Calculated properties

cadmium metastannate (R3c), start: r²SCAN by GW (G₀W₀@r2SCAN) -> computed energy gap 2.70 eV [expt.: CdSnO3 (perovskite): band gap = 3.0 eV]